Q: What does r²SCAN give for Ni21Sn2P6 (Fm-3m)?
A: The Ni 3d partial density of states at the Fermi level per eV per Ni atom is 0.23, the Sn 5s partial density of states at the Fermi level per eV per Sn atom is 0.051, the Sn 5p partial density of states at the Fermi level per eV per Sn atom is 0.30 and the P 3p partial density of states at the Fermi level per eV per P atom is 0.089.

Task: estimate the r²SCAN result for Ba2Ir2Sn2N (C2/m).
Answer: Ba 5d partial density of states at the Fermi level per eV per Ba atom 0.46, Ir 5d partial density of states at the Fermi level per eV per Ir atom 0.59, Sn 5s partial density of states at the Fermi level per eV per Sn atom 0.029, Sn 5p partial density of states at the Fermi level per eV per Sn atom 0.48 and N 2p partial density of states at the Fermi level per eV per N atom 0.32

Task: estimate the r²SCAN result for Ba2Ag7In (P-4m2).
Answer: Ba 5d partial density of states at the Fermi level per eV per Ba atom 0.52, Ag 4d partial density of states at the Fermi level per eV per Ag atom 0.034, In 5s partial density of states at the Fermi level per eV per In atom 0.053 and In 5p partial density of states at the Fermi level per eV per In atom 0.77

Q: What does r²SCAN give for Pd8In2Al (Immm)?
A: The Pd 4d partial density of states at the Fermi level per eV per Pd atom is 0.19, the In 5s partial density of states at the Fermi level per eV per In atom is 0.063, the In 5p partial density of states at the Fermi level per eV per In atom is 0.33 and the Al 3p partial density of states at the Fermi level per eV per Al atom is 0.32.